Calculated properties

When an unsupported 8-cation-layer (110) slab cleaved from ferroelectric o-ZrO2 (Pca21) (polar axis c, with 1 × (O replaced by NH) on each face per 37 Å² cell) is calculated with HSE06 on r²SCAN+rVV10 geometries (remark: this method missed its lab check; sensitive to the arrangement of H; the k-mesh can miss a band edge), the ionisation energy (from the bulk band edge, mean of both faces) is 6.69 eV.
We ran one-shot HSE06 on r²SCAN+rVV10 orbitals and geometries on a free-standing (011) film of 12 cation layers cut from polar orthorhombic (Pca21) Hf0.5Zr0.5O2 (polar axis c, Hf and Zr in alternate planes, with 3 H2O taken up on each face and 1 × (H⁺ taken off on the positive face and H⁺ added on the negative face) per 37 Å² cell) (remark: not checked against measurements; some molecules are loosely bound and turn easily; sensitive to the arrangement of H; the k-mesh can miss a band edge) and found that its ionisation energy (polarization's positive face) is 7.22 eV, its ionisation energy (polarization's negative face) is 7.19 eV, its electron affinity (polarization's positive face) is 1.57 eV, its electron affinity (polarization's negative face) is 1.54 eV and its computed band gap (counting any surface states) is 5.7 eV.
When a free-standing (111) slab of monoclinic (P21/c) HfO2 with 2 cation layers (bare) is calculated with HSE06 on r²SCAN+rVV10 geometries (remark: not checked against measurements; the k-mesh can miss a band edge), the ionisation energy (mean of both faces) is 7.88 eV, the electron affinity (mean of both faces) is 2.19 eV and the computed band gap (counting any surface states) is 5.7 eV.